Task: estimate the WC result for PbInNi₄La₂ in P2/m, #10 (superlattice period 2 + 2).
Answer: density of electronic states g(E) within roughly 0.4 eV on either side of the Fermi level 0.735 states/eV per atom

Task: estimate the LDA result for NbWSe₄ in P6̄m2, #187.
Answer: density of electronic states g(E) within roughly 0.4 eV on either side of the Fermi level 0.421 states/eV per atom

Q: What does TM give for HgAu₂Li₂Hf in Cm, #8?
A: The density of electronic states g(E) within roughly 0.4 eV on either side of the Fermi level is 0.395 states/eV per atom.

Task: estimate the TASK result for CuNiSrGe in P6₃mc, #186.
Answer: density of electronic states g(E) within roughly 0.4 eV on either side of the Fermi level 0.402 states/eV per atom

Q: What does LAK give for OsRuN4 in Pmn21 (2 + 2 superlattice)?
A: The density of electronic states g(E) within roughly 0.4 eV on either side of the Fermi level is 0.387 states/eV per atom.

Task: estimate the rMS-RPBEl result for TiZrGe₄ in Amm2, #38.
Answer: density of electronic states g(E) within roughly 0.4 eV on either side of the Fermi level 0.343 states/eV per atom

Task: estimate the PBEsol result for SnNi₆Sb in P3̄m1, #164 (superlattice period 2 + 2).
Answer: density of electronic states g(E) within roughly 0.4 eV on either side of the Fermi level 0.776 states/eV per atom

Task: estimate the PBEsol result for Al₄FeMn in P4/mmm, #123.
Answer: density of electronic states g(E) within roughly 0.4 eV on either side of the Fermi level 0.522 states/eV per atom, spin polarization around the Fermi energy -44.13 %, shear modulus (VRH average) 103.0 GPa, Young's modulus E in the Hill approximation 252.3 GPa, C11 243.3 GPa and C12 121.2 GPa

Task: estimate the r2SCAN result for GaAlFe₄Ti₂ in P4/mmm, #123 (superlattice period 1 + 1).
Answer: density of electronic states g(E) within roughly 0.4 eV on either side of the Fermi level 0.793 states/eV per atom, spin polarization around the Fermi energy -65.23 % and maximum local spin moment 0.601 μ_B

Task: estimate the BLYP result for Ti2CdAu in P21/m (2 + 2 superlattice) (remark: doubtful: the average over energy may be far from the value at the Fermi level itself, and can even change the other way).
Answer: density of electronic states g(E) within roughly 0.4 eV on either side of the Fermi level 0.882 states/eV per atom

Q: What does HSE12 give for Co3Pt in P4/mmm?
A: The density of electronic states g(E) within roughly 0.4 eV on either side of the Fermi level is 0.394 states/eV per atom, the spin polarization around the Fermi energy is -52.42 % and the maximum local spin moment is 2.260 μ_B.

Task: estimate the HSE06 result for PbSnIr₂ in P6̄m2, #187.
Answer: density of electronic states g(E) within roughly 0.4 eV on either side of the Fermi level 0.320 states/eV per atom

Task: estimate the optPBE-vdW result for Cd₃Nb in Pm3̄m, #221.
Answer: density of electronic states g(E) within roughly 0.4 eV on either side of the Fermi level 0.537 states/eV per atom

Task: estimate the LDA result for cobalt distannide (CoSn₂) in I4/mcm, #140.
Answer: density of electronic states g(E) within roughly 0.4 eV on either side of the Fermi level 0.568 states/eV per atom

Q: What does r2SCAN give for NiCo₂ in Pnma, #62?
A: The density of electronic states g(E) within roughly 0.4 eV on either side of the Fermi level is 0.869 states/eV per atom, the spin polarization around the Fermi energy is -71.62 % and the maximum local spin moment is 1.907 μ_B.

Task: estimate the PBEsol result for RuScHf in Pmmm, #47 (superlattice period 1 + 1).
Answer: density of electronic states g(E) within roughly 0.4 eV on either side of the Fermi level 0.799 states/eV per atom

Task: estimate the PBEsol result for CrMnB₂ in I4̄m2, #119 (superlattice period 1 + 1).
Answer: density of electronic states g(E) within roughly 0.4 eV on either side of the Fermi level 0.660 states/eV per atom, spin polarization around the Fermi energy 15.05 % and maximum local spin moment 1.523 μ_B

Q: What does OFR2 give for A-cerium sesquioxide?
A: The density of electronic states g(E) within roughly 0.4 eV on either side of the Fermi level is 1.247 states/eV per atom, the spin polarization around the Fermi energy is 91.69 % and the maximum local spin moment is 0.891 μ_B.

Task: estimate the TASK result for Ta₂AsP in Imm2, #44 (superlattice period 1 + 1).
Answer: density of electronic states g(E) within roughly 0.4 eV on either side of the Fermi level 0.159 states/eV per atom

Task: estimate the HSE06 result for GaNi₂SiGe₂ in P1, #1.
Answer: density of electronic states g(E) within roughly 0.4 eV on either side of the Fermi level 0.196 states/eV per atom

Task: estimate the HSE06 result for LaAg2AlPb in I4mm (1 + 1 superlattice).
Answer: density of electronic states g(E) within roughly 0.4 eV on either side of the Fermi level 0.314 states/eV per atom

Task: estimate the LDA (VWN) result for Pt₂B in P4/mmm, #123.
Answer: density of electronic states g(E) within roughly 0.4 eV on either side of the Fermi level 0.292 states/eV per atom

Task: estimate the TASK result for PdCd2Cu2Au2 in Pmm2 (1 + 1 superlattice).
Answer: density of electronic states g(E) within roughly 0.4 eV on either side of the Fermi level 0.278 states/eV per atom

Q: What does r2SCAN give for WHfSi in Pnma, #62?
A: The density of electronic states g(E) within roughly 0.4 eV on either side of the Fermi level is 0.371 states/eV per atom.

Task: estimate the r2SCAN result for TaTiIr10 in Pmma (2 + 2 superlattice).
Answer: density of electronic states g(E) within roughly 0.4 eV on either side of the Fermi level 0.705 states/eV per atom

Task: estimate the PBEsol result for TiCo2CuAlGa in Pmc21 (2 + 2 superlattice).
Answer: density of electronic states g(E) within roughly 0.4 eV on either side of the Fermi level 0.580 states/eV per atom

Q: What does r2SCAN give for Nb6InSn in Pm-3 (1 + 1 superlattice) (remark: doubtful: the average over energy may be far from the value at the Fermi level itself, and can even change the other way)?
A: The density of electronic states g(E) within roughly 0.4 eV on either side of the Fermi level is 1.179 states/eV per atom.

Task: estimate the LDA result for RhPb2 in Cmce.
Answer: density of electronic states g(E) within roughly 0.4 eV on either side of the Fermi level 0.513 states/eV per atom

Task: estimate the PBEsol result for Ga₂Pd₂ScLa in P3̄m1, #164.
Answer: density of electronic states g(E) within roughly 0.4 eV on either side of the Fermi level 0.684 states/eV per atom

Task: estimate the optPBE-vdW result for Ir₆FeCr in P4/mmm, #123 (superlattice period 1 + 1).
Answer: density of electronic states g(E) within roughly 0.4 eV on either side of the Fermi level 0.985 states/eV per atom, spin polarization around the Fermi energy 12.79 %, maximum local spin moment 2.758 μ_B and orbital moment of the most magnetic element 0.117 μ_B

Task: estimate the r2SCAN result for FeMn in Cmcm, #63.
Answer: density of electronic states g(E) within roughly 0.4 eV on either side of the Fermi level 1.308 states/eV per atom

Task: estimate the MS0 result for IrLaAs in I4₁md, #109.
Answer: density of electronic states g(E) within roughly 0.4 eV on either side of the Fermi level 0.610 states/eV per atom